orthorhombic Tl3OI in Pnma by r2SCAN+rVV10 → heat of formation -0.50 eV atom⁻¹
monoclinic Zr2Te3I in P2/m by r2SCAN+rVV10 → mass density 6.12 g/cm^3, E_compound − E_competing phases 40 meV per atom, cohesive energy per atom 4.53 eV atom⁻¹, D(EF) 0.44 per eV per atom
orthorhombic Lu2O5Se in Cmc21 by r²SCAN → atomic volume 14.6 Å³/atom
tetragonal InKO2 in I-42d, compare: structure by LDA → V0 (LDA) 16.76 Å³/atom, E_f (LDA) -1.750 eV atom⁻¹
orthorhombic GaNaCs2P2 in Ibam by DD-r2SCANH with spin-orbit coupling → calculated Eg 2.52 eV
KAuO2 in Cmcm by r²SCAN → mass density 5.84 g/cm^3, E_compound − E_competing phases 6 meV per atom, cohesive energy per atom 3.39 eV atom⁻¹ [measured: KAuO2 (Pmmm): density = 7.06 g/cm³ (X-ray powder diffraction)]
USiO4 in I41/amd by r2SCAN+U → net magnetization 0.00 μB per atom
triclinic Cr2Li4H13 in P1 by r²SCAN → heat of formation -0.15 eV atom⁻¹